[DFT-r2SCAN] Mg4Ti3N6 [R-3m]: magnetic moment = 0.00 μB per atom
[DFT-r2SCAN] (112)-oriented tetragonal NbV3Re4 surface [I4/mmm]: work function = 4.26 eV
[DFT-r2SCAN] rhombohedral NaLi2In3Rh4F24 [R-3]: shear modulus = 25 GPa, Young's modulus = 62 GPa
[r2SCAN+rVV10] (01-11)-oriented trigonal CaPbMgTe3 surface [P3m1]: surface energy = 0.48 J/m²
[DFT-r2SCAN] (103)-oriented tetragonal BiCu2BS4 surface [I-4]: surface energy = 0.17 J/m²
[QSGW with the vertex] triclinic ZnInAl2AsSe4 [P1]: band gap by QSGW with the vertex = 3.11 eV, least direct gap by QSGW with the vertex = 3.11 eV
[DFT-r2SCAN] trigonal Pt3CuAg2 [P-31m]: bulk modulus = 191 GPa
[DFT-r2SCAN] monoclinic CuPt2O3 [C2/m] (remark: the magnetic order is undecided): largest atomic moment = 0.73 μB, magnetisation = 0.00 T, size of the spin polarisation at Fermi level = 0.00 %, lead of parallel spins over the best other order = -4 meV per magnetic atom